First-principles data

NaGeSbO5 (C2/c) by r2SCAN+rVV10 → bulk modulus K 107 GPa
In2Ga4O9 (P-3c1) by r²SCAN → bulk modulus K 211 GPa
BaGe2O5 (Cmce) by r2SCAN+rVV10 → bulk modulus K 122 GPa
W2B (I4/mcm) by r²SCAN → bulk modulus K 348 GPa
ordered ReSe0.5S1.5 (P-1) by r²SCAN → bulk modulus K 41 GPa
V2SiO5 (Fddd) by r2SCAN+U → bulk modulus K 200 GPa
ZrFe4As2 (Pnnm) by r²SCAN → bulk modulus K 142 GPa
Y3Si (Pnma) by r²SCAN → bulk modulus K 58 GPa
CaFe3Ti4O12 (Im-3) by r2SCAN+U → bulk modulus K 217 GPa
FeRh2Cd (Fm-3m) by r²SCAN → bulk modulus K 186 GPa
Fe4Co5 (I4/mmm) by r²SCAN → bulk modulus K 196 GPa
Ba(ClO3)2 (Fdd2) by r²SCAN → bulk modulus K 32 GPa